First-principles data

Pd1 Pt1 Ti6 (space group Pm-3, No. 200) by r²SCAN+SOC → formation energy per atom -0.53 eV/atom
ordered LuCl1.5I1.5 (space group P-6, No. 174) by GGA-PBEsol → mean atomic volume 32.5 Å3/atom